DFT results

| compound | symmetry | theory | energy separation between the two highest valence bands [eV] |
|---|---|---|---|
| CaBePF | P4/nmm | r²SCAN | 0.00 |
| In2SbP | Cm | r2SCAN+rVV10 | 0.20 |